Computed values

When Rb$_3$La$_2$BiSe$_6$ in #12 is calculated with r²SCAN shifted to the HSE06 gap + SOC, the onset of direct absorption at 1 per μm is 2.79 eV, the theoretical onset above band gap is 0.05 eV, the onset of direct absorption at 10 per μm is 2.79 eV, the direct absorption at 589 nm is 0.00 per μm and the efficiency of an ideal solar cell 0.5 μm thick by direct absorption is 7.2 %.
When LaScFe$_2$Ge$_2$C in #8 is calculated with DFT (r2SCAN), the net magnetic moment is 0.00 μB/atom.
When La2Cu6P5 in I4/mmm is calculated with DFT (r2SCAN), the reflectance (450 nm) is 40 %, the reflectance (550 nm) is 39 %, the reflectance (633 nm) is 41 % and the reflectance (650 nm) is 42 %.
When C$_{14}$H$_{10}$BrMnN$_2$O$_3$S in #2 is calculated with r²SCAN+rVV10, the electrons per atom (filled shells, N 2p) is 3.4, the band centre from the valence band top (filled shells, N 2p) is -5.11 eV, the electrons per atom (filled shells, H 1s) is 0.7, the band centre from the valence band top (filled shells, H 1s) is -6.10 eV, the electrons per atom (filled shells, Mn 3d) is 5.9 and the band centre from the valence band top (filled shells, Mn 3d) is -1.50 eV.
We ran DFT (r2SCAN) on hexagonal WC in #187 and found that its electrons per atom (filled shells, W 5d) is 4.6, its band centre from the Fermi level (filled shells, W 5d) is -3.81 eV, its electrons per atom (filled shells, C 2p) is 3.3 and its band centre from the Fermi level (filled shells, C 2p) is -4.16 eV.
When Zr$_3$VFe$_4$ in #123 is calculated with DFT (r2SCAN), the permittivity at 633 nm (ε1) is 1.4 and the permittivity at 633 nm (ε2) is 20.
We ran r²SCAN+rVV10 on Cs$_3$AlTe$_3$ in #14 and found that its mean Bader charge (Cs) is 0.76 e, its mean Bader charge (Al) is 1.97 e and its mean Bader charge (Te) is -1.42 e.
When RbIn$_2$AcI$_6$ in #146 is calculated with r²SCAN+rVV10, the volume is 49.0 Å³/atom.